First-principles data

ZnCdSe (Zn content 68.75%)/Zn$_{0.8125}$Cd$_{0.1875}$S$_{0.1875}$Se$_{0.8125}$ interface on Zn$_{0.75}$Cd$_{0.25}$Se(001) by HSE06+SOC => conduction-band offset (Zn$_{0.8125}$Cd$_{0.1875}$S$_{0.1875}$Se$_{0.8125}$ minus Zn$_{0.6875}$Cd$_{0.3125}$Se) 0.126 eV, valence-band offset (Zn$_{0.6875}$Cd$_{0.3125}$Se minus Zn$_{0.8125}$Cd$_{0.1875}$S$_{0.1875}$Se$_{0.8125}$) 0.0684 eV, calculated band gap of Zn$_{0.6875}$Cd$_{0.3125}$Se 1.91 eV, calculated band gap of Zn$_{0.8125}$Cd$_{0.1875}$S$_{0.1875}$Se$_{0.8125}$ 2.10 eV
P63/mmc Hf(0001) on C2/m TaAs2(20-1) by r²SCAN+rVV10 => W$_{sep}$ 4.08 J/m2, shortest nearest-neighbour distance across the interface 2.59 Å, work function of Hf minus that of TaAs$_{2}$ -0.539 eV
SrGd$_{2}$O$_{4}$(100) [Pnma]/Si(111) [Fd$\bar{3}$m] interface, lattice match 2 by r²SCAN+rVV10 => shortest nearest-neighbour distance across the interface 1.69 Å
Li$_{2}$Te(111) [Fm$\bar{3}$m]/Ge(110) [Fd$\bar{3}$m] interface, lattice match 2 by r²SCAN+rVV10 => W$_{sep}$ 0.387 J/m2, shortest nearest-neighbour distance across the interface 2.54 Å, interface dipole potential step ΔV -1.22 eV
Cd0.1875Mg0.8125Te/Hg0.6875Cd0.125Mg0.1875Te on CdTe(001) by HSE06+SOC => conduction-band offset (Hg$_{0.6875}$Cd$_{0.125}$Mg$_{0.1875}$Te minus Cd$_{0.1875}$Mg$_{0.8125}$Te) -1.39 eV, valence-band offset (Cd$_{0.1875}$Mg$_{0.8125}$Te minus Hg$_{0.6875}$Cd$_{0.125}$Mg$_{0.1875}$Te) -0.734 eV, calculated band gap of Cd$_{0.1875}$Mg$_{0.8125}$Te 2.54 eV, calculated band gap of Hg$_{0.6875}$Cd$_{0.125}$Mg$_{0.1875}$Te 0.414 eV
MoP(10$\bar{1}$1) [P$\bar{6}$m2]/BPO$_{4}$(100) [I$\bar{4}$] interface by r²SCAN+rVV10 => shortest nearest-neighbour distance across the interface 2.38 Å, interface dipole potential step ΔV 0.608 eV
In$_{0.4375}$Al$_{0.1875}$Ga$_{0.375}$P/GaAs interface on GaAs(001) by HSE06+SOC => conduction-band offset (GaAs minus In$_{0.4375}$Al$_{0.1875}$Ga$_{0.375}$P) -0.304 eV, valence-band offset (In$_{0.4375}$Al$_{0.1875}$Ga$_{0.375}$P minus GaAs) -0.569 eV, calculated band gap of In$_{0.4375}$Al$_{0.1875}$Ga$_{0.375}$P 2.18 eV, calculated band gap of GaAs 1.30 eV
Cu$_{3}$TaSe$_{4}$(100) [P$\bar{4}$3m]/InP(100) [F$\bar{4}$3m] interface, lattice match 2 by r²SCAN+rVV10 => W$_{sep}$ 0.847 J/m2, shortest nearest-neighbour distance across the interface 2.20 Å, interface dipole potential step ΔV -0.185 eV
Ag(100) [Fm$\bar{3}$m]/SrTiO$_{3}$(100) [Pm$\bar{3}$m] interface by r²SCAN+rVV10 (remark: this method failed a lab check: work of separation) => W$_{sep}$ 1.06 J/m2
Cmcm ScGe(010) on Pnma GdScO3(100), fit 3 by r²SCAN+rVV10 => shortest nearest-neighbour distance across the interface 2.03 Å, interface dipole potential step ΔV -0.120 eV
Zr$_{3}$Te(110) [I$\bar{4}$]/PtSn(10$\bar{1}$0) [P6$_{3}$/mmc] interface by r²SCAN+rVV10 => W$_{sep}$ 3.46 J/m2, shortest nearest-neighbour distance across the interface 2.64 Å, work function of Zr$_{3}$Te minus that of PtSn -0.962 eV
1L-LaOBr/1L-phosphorene by r²SCAN+rVV10 with HSE06 band edges (remark: this method failed a lab check: barrier for holes) => valence-band offset (phosphorene minus LaOBr) 2.54 eV
CdS(10$\bar{1}$0)–Re interface by r²SCAN with HSE06 band edges (remark: this method failed a lab check: a barrier's change between two contacts on one III–V crystal; this method failed a lab check: a barrier's change between two nitrides or other such compounds on Si or Ge) => n-type barrier height 0.0558 eV, p-type barrier height 2.11 eV
Ta(100) [Im$\bar{3}$m]/AgAlTe$_{2}$(101) [I$\bar{4}$2d] interface by r²SCAN+rVV10 => shortest nearest-neighbour distance across the interface 2.66 Å, interface dipole potential step ΔV -0.358 eV
1L-SnS$_{2}$/1L-MgAl$_{2}$S$_{4}$ by HSE06 with r²SCAN's spin-orbit shift => calculated band gap of MgAl$_{2}$S$_{4}$ 3.02 eV, calculated band gap of SnS$_{2}$ 2.46 eV
1L-WSe$_{2}$/1L-BiITe by r²SCAN+rVV10 => interlayer binding energy 14.0 meV/Å^2, interface spacing 3.63 Å, potential step due to the interface dipole -0.0140 eV
PbO on BiOBr by r²SCAN+rVV10 => interlayer binding energy 9.95 meV/Å^2, interface spacing 3.69 Å, potential step due to the interface dipole -0.0782 eV
SnSe(100) [Pnma]/RbLuS$_{2}$(10$\bar{1}$4) [R$\bar{3}$m] interface by r²SCAN+rVV10 => W$_{sep}$ 0.558 J/m2, shortest nearest-neighbour distance across the interface 2.81 Å, interface dipole potential step ΔV 0.483 eV
P-3m1 CaMg2N2(0001) on Fd-3m Ge(111), fit 2 by r²SCAN+rVV10 with HSE06 band edges => valence-band offset (CaMg$_{2}$N$_{2}$ minus Ge) -0.781 eV, conduction-band offset (CaMg$_{2}$N$_{2}$ minus Ge) 1.85 eV
R-3m Bi(01-12) on Cmc21 Zn2PN3(100) by r²SCAN+rVV10 with HSE06 band edges (remark: this method failed a lab check: a barrier's change between two metals on one substrate) => n-type barrier height 2.33 eV, p-type barrier height 1.88 eV
P3121 GeO2(10-10) on P42/mnm SnO2(101) by r²SCAN+rVV10 with HSE06 band edges => valence-band offset (GeO$_{2}$ minus SnO$_{2}$) 0.103 eV, conduction-band offset (GeO$_{2}$ minus SnO$_{2}$) 2.68 eV
TiGa$_{3}$(001) [I4/mmm]/TaN(100) [Fm$\bar{3}$m] interface by r²SCAN+rVV10 => W$_{sep}$ 2.85 J/m2, shortest nearest-neighbour distance across the interface 2.00 Å, work function of TiGa$_{3}$ minus that of TaN 1.07 eV
InGaN$_{2}$(100) [Pmc2$_{1}$] [wurtzite (11-20)]/InGaP$_{2}$(001) [P$\bar{4}$m2] [zincblende (100)] heterointerface by r²SCAN+rVV10 with HSE06 band edges => valence-band offset (InGaN$_{2}$ minus InGaP$_{2}$) -0.320 eV, conduction-band offset (InGaN$_{2}$ minus InGaP$_{2}$) -0.506 eV
Cu$_{2}$ZnSiS$_{4}$(010) [Pmn2$_{1}$]/La$_{2}$O$_{3}$(01$\bar{1}$1) [P$\bar{3}$m1] interface by r²SCAN+rVV10 => W$_{sep}$ 0.611 J/m2, shortest nearest-neighbour distance across the interface 1.89 Å, interface dipole potential step ΔV 1.13 eV